Calculated properties

Calculations on a (0001)-oriented Co2Ni6Cu2H5 surface (space group R-3m, no. 166) with r2SCAN yield a specific surface energy of 1.09 J/m^2.

With r2SCAN+U, we obtain for a (11-24)-oriented NiAs-type manganese(II) oxide surface (space group P63/mmc, no. 194) a specific surface energy of 1.07 J/m^2.

Calculations on the (20-1) surface of BiAl3Te3 (space group Cm) with r2SCAN+rVV10 (remark: may be polar) yield a specific surface energy of 0.59 J/m^2.

Calculations on a (1-11)-oriented Bi3TaO8 surface (space group P-1, no. 2) with r2SCAN yield a specific surface energy of 0.75 J/m^2.

With r2SCAN, we obtain for a (001)-oriented Ni2CrS4 surface (space group Imma, no. 74) a specific surface energy of 0.74 J/m^2.

With r2SCAN, we obtain for the (001) surface of Mn2Cu (space group Immm) a specific surface energy of 1.99 J/m^2.

Calculations on the (010) surface of Ba3Sn4Ge2 (space group Pnma) with r2SCAN yield a specific surface energy of 0.42 J/m^2.

Calculations on the (2-11) surface of Na3MgTaO5 (space group P-1) with r2SCAN+rVV10 yield a specific surface energy of 0.95 J/m^2.

Calculations on a (11-23)-oriented Zr2Nb4Mn7 surface (space group R-3m, no. 166) with r2SCAN yield a specific surface energy of 2.19 J/m^2.

Calculations on a (100)-oriented Ta3N4 surface (space group I-43d, no. 220) with r2SCAN (remark: perhaps lowered by a distortion) yield a specific surface energy of 0.08 J/m^2.

With r2SCAN, we obtain for the (10-10) face of barium hexafluorosilicate (BaSiF6) (space group R-3m, no. 166) a specific surface energy of 0.40 J/m^2.

With r2SCAN, we obtain for a (110)-oriented CoRhGe surface (space group Cmcm, no. 63) a specific surface energy of 1.77 J/m^2.

Calculations on the (111) surface of chalcopyrite CuGaSe2 (space group I-42d) with r2SCAN (remark: may be polar) yield a specific surface energy of 0.59 J/m^2.

Calculations on the (10-10) surface of NaHgAs (space group P-62m) with r2SCAN+rVV10 yield a specific surface energy of 0.53 J/m^2.

Calculations on the (10-11) face of cesium acetylide (Cs2C2) (space group P-62m, no. 189) with r2SCAN (remark: may be polar) yield a specific surface energy of 0.25 J/m^2.

With r2SCAN, we obtain for the (111) surface of Mn22SnB6 (space group Fm-3m) a specific surface energy of 1.78 J/m^2.

With r2SCAN, we obtain for a (100)-oriented PtHg surface (space group P4/mmm, no. 123) a specific surface energy of 0.86 J/m^2.

With r2SCAN+rVV10, we obtain for a (10-1)-oriented Zr2P4O11F6 surface (space group P21/m, no. 11) (remark: perhaps lowered by a distortion) a specific surface energy of 0.14 J/m^2.

Calculations on the (101) surface of LiSrCuSnSe4 (space group I-4) with r2SCAN+rVV10 yield a specific surface energy of 0.54 J/m^2.

With r2SCAN, we obtain for a (100)-oriented SrAg2Se2 surface (space group I41/amd, no. 141) a specific surface energy of 0.29 J/m^2.

With r2SCAN, we obtain for the (2-1-14) surface of NaFeAlH6 (space group P312) (no spin) (remark: may be polar) a specific surface energy of 0.71 J/m^2.

With r2SCAN, we obtain for a (100)-oriented KAg(NO3)F surface (space group P212121, no. 19) a specific surface energy of 0.29 J/m^2.

With r2SCAN, we obtain for a (01-12)-oriented FeCoAl3 surface (space group P3m1, no. 156) a specific surface energy of 1.85 J/m^2.

With r2SCAN, we obtain for a (211)-oriented Fe5B3 surface (space group I4/mcm, no. 140) a specific surface energy of 2.87 J/m^2.

Calculations on the (130) surface of TaMnFe2OsGe (space group Cmc21) with r2SCAN+rVV10 yield a specific surface energy of 2.64 J/m^2.

Calculations on a (11-20)-oriented Co2BeB surface (space group P-6m2, no. 187) with r2SCAN yield a specific surface energy of 1.97 J/m^2.

Calculations on a (11-22)-oriented MnFeAs surface (space group P-62m, no. 189) with r2SCAN yield a specific surface energy of 1.09 J/m^2.

Calculations on the (001) surface of Mn3CoNi2 (space group C2/m) with r2SCAN yield a specific surface energy of 2.00 J/m^2.

Calculations on the (105) surface of CrTa2O7 (space group I-4m2) with r2SCAN yield a specific surface energy of 1.11 J/m^2.

Calculations on the (110) face of aluminum monoxycarbide (Al2CO) (space group Pna21, no. 33) with r2SCAN yield a specific surface energy of 1.82 J/m^2.

With r2SCAN+rVV10, we obtain for a (01-13)-oriented GeAt2 surface (space group P-3m1, no. 164) a specific surface energy of 0.21 J/m^2.

Calculations on a (11-1)-oriented Cs2SrCdI6 surface (space group P21/c, no. 14) with r2SCAN+rVV10 yield a specific surface energy of 0.26 J/m^2.